Simulation summary

When hexagonal Li₃P ((112̄0) plane strained biaxially by +1%) is calculated with GGA-PBEsol (remark: doubtful), the a is 4.227 Å, the unit cell dimension c is 7.576 Å, the average nearest-neighbor distance ⟨d_NN⟩ is 2.470 Å, the shortest Li–neighbor distance in the first coordination shell is 2.428 Å and the first-shell Li bond distance (max.) is 2.764 Å. Experimentally, unstrained Li3P (DO18, P63/mmc) has a = 4.27, c = 7.6 Å.